{"compound": "bare W(110)", "system": "surface W atom (bonded to 10 W, and to 2 C of the adsorbate; 0.1 Å above the adsorbate-free surface's top heavy atom; one of 3 alike) beside intact adsorbed thiophene, coverage 0.88 per nm²", "method": "r2SCAN on r2SCAN+rVV10 geometries", "remark": "at best metastable, as a reacted form is lower", "ground-state QTAIM charge of W [e]": 0.32, "W Bader charge (core-hole state, incl. hole charge) [e]": -0.26, "spread of initial-state W 4f7/2 binding-energy shifts over like sites (maximum minus minimum) [eV]": 0.10}